Calculated properties

Q: What does r²SCAN+rVV10 give for TeSe2 in P-3m1 (remark: has imaginary modes)?
A: The largest imaginary phonon frequency is -37 1/cm.